DFT results

We ran RPBE//r²SCAN+rVV10 on the reaction I* + H* → HI(g) (recombinative desorption) at the two atoms of one dimer (Ge-I and Ge-H) on clean Si(001)-(2×1) apart from the reaction site (slab model with a 2.36 nm² lateral cell) (remark: r2SCAN+rVV10 missed its lab check on barriers) and found that its reaction barrier is 1.47 eV, its ΔE‡_rev (adsorbed products) is 0.02 eV and its overall reaction barrier, maximum energy rise from any state to a subsequent state, including product desorption is 1.55 eV.
We ran PBE0-D3(BJ)//ωB97X-D3(BJ) on the gas-phase ion-pair formation e⁻ + SbH2(OEt) → SbH2⁻ + OEt⁺ (rearranged) + e⁻ (remark: not checked against measurements) and found that its thermodynamic energy threshold E_thr at 0 K is 7.65 eV.
When tetragonal (P42/nmc) HfO2 with Lu on 3.12% of the cation sites and Nb on 3.12% of the cation sites (stress-free, one quasi-random Hf30LuNbO64 cell) is calculated with r²SCAN+rVV10, the V/N_cation is 33.04 Å^3.
When SiCl2OCH(CH2N(CH3)2)(CH3)* → SiCl2* + dmap* on the Ni/Si-terminated NiSi(111) surface (dmap: 1-dimethylamino-2-propoxide) is calculated with rev-vdW-DF2 (remark: not checked against measurements), the reaction energy relative to isolated adsorbed species, without coadsorbate interactions is -0.27 eV.
We ran r²SCAN+rVV10 on Sm-doped tetragonal (P42/nmc) Hf0.5Zr0.5O2 with Sm on 6.25% of cation sites and compensating vacancies on 1.56% of O sites (0 GPa, Hf15Zr15Sm2O63 quasirandom supercell, single configuration) (remark: not checked against measurements; the tetragonal cell is distorted, and is tetragonal only on average) and found that its mean electronic dielectric constant is 4.87.
We ran G0W0 from r²SCAN + r²SCAN+rVV10 relaxation energies on K on W's site in 2H-WSe2 [P63/mmc] (remark: not converged with the cell's size; not checked against measurements) and found that its (2-/1-) defect level above the top of the valence band is 0.89 eV.
We ran r²SCAN on the S impurity in the coherent twin boundary (Σ3 [1-10](111) symmetric tilt) of FCC Ir (occupying Ir lattice sites, 5.21 solutes per nm²) and found that its closest S-Ir approach is 2.33 Å, its net atomic charge of the S solute from Bader analysis is -0.20 e and its dilation normal to the GB plane relative to the clean GB is 0.07 Å.
We ran HSE06 on r²SCAN+rVV10 geometries on a freestanding HfO2 membrane with (010) faces and 6 cation layers, derived from the polar oIII polymorph (Pca2_1) (polar direction c, surface excess of 1 O per 26 Å² on each side, as peroxo species) (remark: not checked against measurements; the k-mesh can miss a band edge) and found that its average bulk-based EA of the two surfaces is 2.41 eV.